Computed values

According to HSE06 with spin–orbit coupling, half-Heusler LiZnAs (F-43m) has an intrinsic charge-carrier density (n_i, 900 K) of 3.6e+15 per cm³.

At the r2SCAN with spin–orbit coupling level, SrSn3Se4 (Pm) (remark: The undoped crystal's own electrons and holes change the coefficient by 10 μV/K or more up to 10¹⁸ per cm³ at 900 K, and the second set's often at heavier doping and lower temperature too. Those values hang on the gap, and on giving electrons and holes the same relaxation time. r2SCAN usually makes a gap too narrow. HSE06 gives these bands a gap of 0.83 eV) shows an intrinsic charge-carrier density (n_i, 600 K) of 3.3e+16 per cm³ and an intrinsic charge-carrier density (n_i, 900 K) of 7.1e+17 per cm³.

According to r2SCAN with spin–orbit coupling, Sr4Sn4O11 (P1) has an intrinsic charge-carrier density (n_i, 900 K) of 2e+16 per cm³.

According to r2SCAN with spin–orbit coupling, BaSn2O3 (Imma) (remark: The undoped crystal's own electrons and holes change the coefficient by 10 μV/K or more up to 10¹⁸ per cm³ at 900 K, and the second set's often at heavier doping and lower temperature too. Those values hang on the gap, and on giving electrons and holes the same relaxation time. r2SCAN usually makes a gap too narrow. HSE06 gives these bands a gap of 1.28 eV) has an intrinsic charge-carrier density (n_i, 600 K) of 7.7e+15 per cm³ and an intrinsic charge-carrier density (n_i, 900 K) of 3e+17 per cm³.

At the r2SCAN with spin–orbit coupling level, Ba2YInSe5 (Cmc21) shows an intrinsic charge-carrier density (n_i, 900 K) of 4.6e+15 per cm³.

According to HSE06 with spin–orbit coupling, Bi3O2S3 (I4/mmm) has an intrinsic charge-carrier density (n_i, 300 K) of 3.3e+16 per cm³, an intrinsic charge-carrier density (n_i, 600 K) of 2.8e+18 per cm³ and an intrinsic charge-carrier density (n_i, 900 K) of 1.5e+19 per cm³.

At the HSE06 with spin–orbit coupling level, AgGeSiP3 (Cm) shows an intrinsic charge-carrier density (n_i, 300 K) of 3.5e+16 per cm³, an intrinsic charge-carrier density (n_i, 600 K) of 2.4e+18 per cm³ and an intrinsic charge-carrier density (n_i, 900 K) of 1.4e+19 per cm³.

According to r2SCAN with spin–orbit coupling, Ca3Ge2As4 (P21/c) (remark: The undoped crystal's own electrons and holes change the coefficient by 10 μV/K or more up to 10¹⁸ per cm³ at 900 K, and the second set's often at heavier doping and lower temperature too. Those values hang on the gap, and on giving electrons and holes the same relaxation time. r2SCAN usually makes a gap too narrow. In the DFT code and without spin-orbit coupling, HSE06 gives these bands a gap of 1.22 eV) has an intrinsic charge-carrier density (n_i, 600 K) of 1.1e+16 per cm³ and an intrinsic charge-carrier density (n_i, 900 K) of 4.3e+17 per cm³.

According to r2SCAN with spin–orbit coupling, CsCl-type RhGa (remark: The undoped crystal's own electrons and holes change the coefficient by 10 μV/K or more up to 10²¹ per cm³ at 300 K, up to 10²¹ at 600 K and up to 10²¹ at 900 K, and the second set's often at heavier doping and lower temperature too. Those values, of which some even have their sign reversed, hang on the overlap, and on giving electrons and holes the same relaxation time. HSE06 gives these bands no gap) has an intrinsic charge-carrier density (n_i, 300 K) of 4.7e+21 per cm³, an intrinsic charge-carrier density (n_i, 600 K) of 4.7e+21 per cm³ and an intrinsic charge-carrier density (n_i, 900 K) of 4.9e+21 per cm³.

According to r2SCAN with spin–orbit coupling, CaSnSeS (Pmm2) (remark: The undoped crystal's own electrons and holes change the coefficient by 10 μV/K or more up to 10¹⁸ per cm³ at 300 K, up to 10¹⁹ at 600 K and up to 10¹⁹ at 900 K, and the second set's often at heavier doping and lower temperature too. Those values hang on the gap, and on giving electrons and holes the same relaxation time. r2SCAN usually makes a gap too narrow. HSE06 gives these bands a gap of 0.13 eV) has an intrinsic charge-carrier density (n_i, 300 K) of 6.8e+17 per cm³, an intrinsic charge-carrier density (n_i, 600 K) of 3e+18 per cm³ and an intrinsic charge-carrier density (n_i, 900 K) of 8.2e+18 per cm³.

According to HSE06 with spin–orbit coupling, Bi3CuS5 (C2/m) has an intrinsic charge-carrier density (n_i, 300 K) of 1.5e+16 per cm³, an intrinsic charge-carrier density (n_i, 600 K) of 1.4e+18 per cm³ and an intrinsic charge-carrier density (n_i, 900 K) of 8.8e+18 per cm³.

According to r2SCAN with spin–orbit coupling, HgZn3S4 (Pmn21) has an intrinsic charge-carrier density (n_i, 900 K) of 6.7e+14 per cm³.

At the HSE06 with spin–orbit coupling level, SrCaZnSb2 (Cmc21) shows an intrinsic charge-carrier density (n_i, 300 K) of 1.7e+15 per cm³, an intrinsic charge-carrier density (n_i, 600 K) of 2.9e+17 per cm³ and an intrinsic charge-carrier density (n_i, 900 K) of 2.2e+18 per cm³.

At the HSE06 with spin–orbit coupling level, Heusler YPd2Bi shows an intrinsic charge-carrier density (n_i, 300 K) of 4.6e+20 per cm³, an intrinsic charge-carrier density (n_i, 600 K) of 5.2e+20 per cm³ and an intrinsic charge-carrier density (n_i, 900 K) of 6.2e+20 per cm³.

According to r2SCAN with spin–orbit coupling, Cu2InGaTe4 (I-42m) (remark: The undoped crystal's own electrons and holes change the coefficient by 10 μV/K or more up to 10¹⁸ per cm³ at 300 K, up to 10¹⁹ at 600 K and up to 10²⁰ at 900 K, and the second set's often at heavier doping and lower temperature too. Those values, of which some even have their sign reversed, hang on the gap, and on giving electrons and holes the same relaxation time. r2SCAN usually makes a gap too narrow. HSE06 gives these bands a gap of 0.62 eV) has an intrinsic charge-carrier density (n_i, 300 K) of 4.4e+17 per cm³, an intrinsic charge-carrier density (n_i, 600 K) of 5e+18 per cm³ and an intrinsic charge-carrier density (n_i, 900 K) of 1.6e+19 per cm³.

At the r2SCAN with spin–orbit coupling level, Ca6Ge2NF (Fm-3m) (remark: The undoped crystal's own electrons and holes change the coefficient by 10 μV/K or more up to 10¹⁸ per cm³ at 600 K and up to 10¹⁹ at 900 K, and the second set's often at heavier doping and lower temperature too. Those values hang on the gap, and on giving electrons and holes the same relaxation time. r2SCAN usually makes a gap too narrow. HSE06 gives these bands a gap of 0.66 eV) shows an intrinsic charge-carrier density (n_i, 300 K) of 2.2e+15 per cm³, an intrinsic charge-carrier density (n_i, 600 K) of 3.8e+17 per cm³ and an intrinsic charge-carrier density (n_i, 900 K) of 3.1e+18 per cm³.